{"compound": "single Ta-for-Ti substitution 4.2 Å deep in the Si-terminated C49-TiSi2(021) slab", "system": "axes a < c < b", "method": "BEEF-vdW on rescaled rev-vdW-DF2 geometries", "remark": "the same calculation in rev-vdW-DF2 missed its lab check on pure metals; the real surface would probably be partly covered by its own adatoms", "substitutional energy of Ta at the Ti site (μ_Ta and μ_Ti from the pure solids) [eV]": 0.48, "impurity segregation energy, E(this site) − E(same site type 4.5 Å deep) [eV]": -0.07}
{"compound": "substitutional Re on the Ti site in amorphous Ti35Al15N50", "system": "mean over sites", "method": "RPBE on r2SCAN geometries", "remark": "not checked against measurements; a learned potential made the glass", "substitution energy relative to bulk Re and bulk Ti [eV]": 3.21}
{"compound": "Ru(10-10) slab with a single H-for-Ru substitution at 0.7 Å depth", "system": "H sits at the side of the vacancy, whose formation is included", "method": "r2SCAN+rVV10 on rescaled rev-vdW-DF2 geometries", "remark": "the same calculation in rev-vdW-DF2 missed its lab check on pure metals", "replacement energy of Ru by H, with ½ H2(g) as the H source and solid Ru as the Ru reservoir [eV]": 1.11, "impurity segregation energy, E(this site) − E(same site type 4.6 Å deep) [eV]": -1.45}
{"compound": "one Pd-for-Si substitution 4.5 Å deep in IrSi(011) with Si termination", "system": "axes b < a < c", "method": "r2SCAN+rVV10 on rescaled rev-vdW-DF2 geometries", "remark": "the same calculation in rev-vdW-DF2 missed its lab check on pure metals; a whole plane shifted sideways, so it may depend on the slab's size", "substitutional energy of Pd at the Si site (μ_Pd and μ_Si from the pure solids) [eV]": 3.32}
{"compound": "S substituting for one N atom in the outermost layer of the TiN(100) surface", "system": "S relaxes off the site", "method": "r2SCAN+rVV10 on rescaled rev-vdW-DF2 geometries", "remark": "the same calculation in rev-vdW-DF2 missed its lab check on pure metals", "substitution energy (S taken from gaseous H2S minus H2, N returned to gaseous NH3 minus 3/2 H2) [eV]": -1.15, "impurity segregation energy, E(this site) − E(same site type 4.3 Å deep) [eV]": -3.89}
{"compound": "one Pd-for-Al substitution 5.3 Å deep in Al3Ta(110) with Al termination", "method": "RPBE on rescaled rev-vdW-DF2 geometries", "remark": "the same calculation in rev-vdW-DF2 missed its lab check on pure metals", "substitutional energy of Pd at the Al site (μ_Pd and μ_Al from the pure solids) [eV]": -0.29}
{"compound": "Ag in place of one Ru atom 4.2 Å below the Al/Ru-terminated RuAl(110) surface", "method": "rev-vdW-DF2", "remark": "this method missed its lab check on pure metals", "substitutional energy of Ag at the Ru site (μ_Ag and μ_Ru from the pure solids) [eV]": 0.62}
{"compound": "one Ir-for-Si substitution 1.4 Å deep in NiSi2(111) with Si termination", "method": "r2SCAN+rVV10 on rescaled rev-vdW-DF2 geometries", "remark": "the same calculation in rev-vdW-DF2 missed its lab check on pure metals", "substitutional energy of Ir at the Si site (μ_Ir and μ_Si from the pure solids) [eV]": 0.36, "impurity segregation energy, E(this site) − E(same site type 4.6 Å deep) [eV]": 0.29}
{"compound": "substitutional Pd atom in the top layer of Rh(110)", "method": "BEEF-vdW on rescaled rev-vdW-DF2 geometries", "remark": "the same calculation in rev-vdW-DF2 missed its lab check on pure metals", "substitutional energy of Pd at the Rh site (μ_Pd and μ_Rh from the pure solids) [eV]": -0.31, "impurity segregation energy, E(this site) − E(same site type 5.2 Å deep) [eV]": -0.62}
{"compound": "Rh substituting for one Ir atom at a depth of 0.3 Å in Al/Ir-terminated IrAl(110)", "method": "RPBE on rescaled rev-vdW-DF2 geometries", "remark": "the same calculation in rev-vdW-DF2 missed its lab check on pure metals", "substitutional energy of Rh at the Ir site (μ_Rh and μ_Ir from the pure solids) [eV]": -0.27, "impurity segregation energy, E(this site) − E(same site type 4.4 Å deep) [eV]": -0.02}
{"compound": "CsCl-type RuSi(110) slab with one Sc-for-Ru substitution 4.2 Å below its Ru/Si-terminated surface", "method": "BEEF-vdW on rescaled rev-vdW-DF2 geometries", "remark": "the same calculation in rev-vdW-DF2 missed its lab check on pure metals", "substitutional energy of Sc at the Ru site (μ_Sc and μ_Ru from the pure solids) [eV]": 1.36}
{"compound": "single Rh-for-Al substitution 2.5 Å under the mixed Al–Sc termination of Al3Sc(111)", "method": "r2SCAN+rVV10 on rescaled rev-vdW-DF2 geometries", "remark": "the same calculation in rev-vdW-DF2 missed its lab check on pure metals", "substitutional energy of Rh at the Al site (μ_Rh and μ_Al from the pure solids) [eV]": -0.78, "impurity segregation energy, E(this site) − E(same site type 4.9 Å deep) [eV]": 0.14}
{"compound": "substitutional Cu replacing one N atom at a depth of 4.8 Å beneath the N-terminated ε-TaN(10-11) surface", "method": "RPBE on rescaled rev-vdW-DF2 geometries", "remark": "the same calculation in rev-vdW-DF2 missed its lab check on pure metals", "substitutional energy of Cu in place of N (Cu from bulk Cu, N to NH3 gas − 3/2 H2) [eV]": 6.03}
{"compound": "substitutional Rh at the Mo site 1.2 Å below the Si-terminated (10-11) surface of hexagonal MoSi2", "method": "RPBE on rescaled rev-vdW-DF2 geometries", "remark": "the same calculation in rev-vdW-DF2 missed its lab check on pure metals", "substitutional energy of Rh at the Mo site (μ_Rh and μ_Mo from the pure solids) [eV]": -0.37, "impurity segregation energy, E(this site) − E(same site type 4.6 Å deep) [eV]": -0.70}
{"compound": "substitutional Re on the Hf site in amorphous Hf41Si11N48", "system": "mean over sites", "method": "RPBE on r2SCAN geometries", "remark": "not checked against measurements; a learned potential made the glass", "substitution energy relative to bulk Re and bulk Hf [eV]": 3.76}
{"compound": "single Sc-for-Co substitution 0.9 Å under the mixed Co–Si termination of CoSi(100)", "system": "Sc relaxes off the site", "method": "RPBE on rescaled rev-vdW-DF2 geometries", "remark": "the same calculation in rev-vdW-DF2 missed its lab check on pure metals; the clean slab may be magnetic", "Sc_Co defect formation energy (μ_Sc from solid Sc, μ_Co from ferromagnetic bulk Co) [eV]": -0.17}
{"compound": "Mo(100) slab with a single Ir-for-Mo substitution at 1.4 Å depth", "method": "BEEF-vdW on rescaled rev-vdW-DF2 geometries", "remark": "the same calculation in rev-vdW-DF2 missed its lab check on pure metals", "substitutional energy of Ir at the Mo site (μ_Ir and μ_Mo from the pure solids) [eV]": 0.22, "impurity segregation energy, E(this site) − E(same site type 4.6 Å deep) [eV]": 0.14}
{"compound": "Pd on Ta's site in amorphous Ni50Ta50", "system": "mean over sites", "method": "RPBE on r2SCAN geometries", "remark": "not checked against measurements; a learned potential made the glass; only 2 sites gave a value", "substitution energy relative to bulk Pd and bulk Ta [eV]": -0.48}
{"compound": "Ga substituting for one Ti atom at a depth of 5.1 Å in Si/Ti-terminated Ti5Si3(0001)", "method": "rev-vdW-DF2", "remark": "this method missed its lab check on pure metals", "E_subst for Ga replacing Ti, with μ(Ga) = E(GaH3, gas) − (3/2)E(H2, gas) and μ(Ti) = E(solid Ti) per atom [eV]": 0.24}
{"compound": "Ti on W's site in amorphous Ta40W35Si25", "system": "mean over sites", "method": "r²SCAN", "remark": "not checked against measurements; a learned potential made the glass; only 2 sites gave a value", "substitution energy relative to bulk Ti and bulk W [eV]": -0.74}
{"compound": "H substituting for one Ti atom at a depth of 0.8 Å in Si/Ti-terminated TiSi(210)", "system": "axes b < c < a, H sits at the side of the vacancy, whose formation is included", "method": "rev-vdW-DF2", "remark": "this method missed its lab check on pure metals", "replacement energy of Ti by H, with ½ H2(g) as the H source and solid Ti as the Ti reservoir [eV]": 2.61, "impurity segregation energy, E(this site) − E(same site type 5.1 Å deep) [eV]": -0.58}
{"compound": "one Ni-for-Al substitution 5.7 Å deep in NiAl(100) with Al termination", "method": "RPBE on rescaled rev-vdW-DF2 geometries", "remark": "the same calculation in rev-vdW-DF2 missed its lab check on pure metals; the clean slab may be magnetic", "E_sub (Ni replacing Al, vs. solid Al and FM solid Ni) [eV]": 1.04}
{"compound": "substitutional Y on the Ta site in amorphous Ta39Al14N47", "system": "mean over sites", "method": "r²SCAN", "remark": "not checked against measurements; a learned potential made the glass", "substitution energy relative to bulk Y and bulk Ta [eV]": -0.50}
{"compound": "substitutional Au on the W site in amorphous Ru46W28N26", "system": "mean over sites", "method": "r²SCAN", "remark": "not checked against measurements; a learned potential made the glass; only 2 sites gave a value", "substitution energy relative to bulk Au and bulk W [eV]": 2.05}
{"compound": "substitutional Zn on the Nb site in amorphous NbN", "system": "mean over sites", "method": "r²SCAN", "remark": "not checked against measurements; a learned potential made the glass", "substitution energy relative to bulk Zn and bulk Nb [eV]": 2.30}